{"formula": "Th₂SbN₂", "sg": "I4/mmm, #139", "xc": "DFT (r2SCAN)", "average volume of thorium atoms by Bader partitioning [Å^3]": 21.4, "average volume of antimony atoms by Bader partitioning [Å^3]": 43.3, "average volume of nitrogen atoms by Bader partitioning [Å^3]": 14.0}
{"formula": "NbRhIr4", "sg": "Cmmm", "xc": "DFT (r2SCAN)", "average volume of niobium atoms by Bader partitioning [Å^3]": 11.1, "average volume of rhodium atoms by Bader partitioning [Å^3]": 14.1, "average volume of iridium atoms by Bader partitioning [Å^3]": 15.6}
{"formula": "BaAg₂NpBr₈", "sg": "P-1, #2", "xc": "r²SCAN+U", "average volume of silver atoms by Bader partitioning [Å^3]": 24.1, "average volume of barium atoms by Bader partitioning [Å^3]": 29.7, "average volume of neptunium atoms by Bader partitioning [Å^3]": 19.6, "average volume of bromine atoms by Bader partitioning [Å^3]": 40.0}
{"formula": "Cu₂MgSn₃S₈", "sg": "R-3m, #166", "xc": "DFT (r2SCAN)", "average volume of copper atoms by Bader partitioning [Å^3]": 14.6, "average volume of magnesium atoms by Bader partitioning [Å^3]": 5.5, "average volume of tin atoms by Bader partitioning [Å^3]": 14.7, "average volume of sulfur atoms by Bader partitioning [Å^3]": 25.7}
{"formula": "V₁₅Au", "sg": "Pmmm, #47", "xc": "DFT (r2SCAN)", "average volume of vanadium atoms by Bader partitioning [Å^3]": 13.1, "average volume of gold atoms by Bader partitioning [Å^3]": 22.1}
{"formula": "Cd₂NpMoO₈", "sg": "Cmmm, #65", "xc": "r²SCAN+U", "average volume of cadmium atoms by Bader partitioning [Å^3]": 13.9, "average volume of neptunium atoms by Bader partitioning [Å^3]": 14.6, "average volume of molybdenum atoms by Bader partitioning [Å^3]": 8.7, "average volume of oxygen atoms by Bader partitioning [Å^3]": 13.6}
{"formula": "Ba12Au6Al", "sg": "Im-3", "xc": "DFT (r2SCAN)", "average volume of barium atoms by Bader partitioning [Å^3]": 37.1, "average volume of gold atoms by Bader partitioning [Å^3]": 40.4, "average volume of aluminum atoms by Bader partitioning [Å^3]": 68.1}
{"formula": "Cs₂MnNp₂S₆", "sg": "C2/m, #12", "xc": "r²SCAN+rVV10", "average volume of cesium atoms by Bader partitioning [Å^3]": 36.9, "average volume of manganese atoms by Bader partitioning [Å^3]": 12.4, "average volume of neptunium atoms by Bader partitioning [Å^3]": 19.0, "average volume of sulfur atoms by Bader partitioning [Å^3]": 31.4}
{"formula": "CaCd₃F₈", "sg": "Pm-3m, #221", "xc": "DFT (r2SCAN)", "average volume of calcium atoms by Bader partitioning [Å^3]": 11.2, "average volume of cadmium atoms by Bader partitioning [Å^3]": 13.7, "average volume of fluorine atoms by Bader partitioning [Å^3]": 13.2}
{"formula": "Ca2Pt3AuGe4", "sg": "P-4m2", "xc": "DFT (r2SCAN)", "average volume of calcium atoms by Bader partitioning [Å^3]": 13.8, "average volume of platinum atoms by Bader partitioning [Å^3]": 24.9, "average volume of gold atoms by Bader partitioning [Å^3]": 22.9, "average volume of germanium atoms by Bader partitioning [Å^3]": 16.7}
{"formula": "NpOAt", "sg": "P4/nmm, #129", "xc": "r²SCAN+rVV10", "average volume of neptunium atoms by Bader partitioning [Å^3]": 20.3, "average volume of oxygen atoms by Bader partitioning [Å^3]": 12.0, "average volume of astatine atoms by Bader partitioning [Å^3]": 46.1}
{"formula": "Sr2MgCu3As4", "sg": "P-4m2", "xc": "DFT (r2SCAN)", "average volume of strontium atoms by Bader partitioning [Å^3]": 18.5, "average volume of magnesium atoms by Bader partitioning [Å^3]": 6.3, "average volume of copper atoms by Bader partitioning [Å^3]": 15.3, "average volume of arsenic atoms by Bader partitioning [Å^3]": 26.9}
{"formula": "La6Al2SiS14", "sg": "P3", "xc": "DFT (r2SCAN)", "average volume of lanthanum atoms by Bader partitioning [Å^3]": 20.8, "average volume of aluminum atoms by Bader partitioning [Å^3]": 5.0, "average volume of silicon atoms by Bader partitioning [Å^3]": 5.5, "average volume of sulfur atoms by Bader partitioning [Å^3]": 28.6}
{"formula": "NaPbZnCl₅", "sg": "C2/c, #15", "xc": "r²SCAN+rVV10", "average volume of sodium atoms by Bader partitioning [Å^3]": 8.7, "average volume of lead atoms by Bader partitioning [Å^3]": 25.6, "average volume of zinc atoms by Bader partitioning [Å^3]": 12.5, "average volume of chlorine atoms by Bader partitioning [Å^3]": 31.6}
{"formula": "Rh₂Se₃", "sg": "P-31c, #163", "xc": "DFT (r2SCAN)", "average volume of rhodium atoms by Bader partitioning [Å^3]": 15.5, "average volume of selenium atoms by Bader partitioning [Å^3]": 22.6}
{"formula": "Mn₃Fe", "sg": "I4/mmm, #139", "xc": "DFT (r2SCAN)", "average volume of manganese atoms by Bader partitioning [Å^3]": 13.1, "average volume of iron atoms by Bader partitioning [Å^3]": 14.1}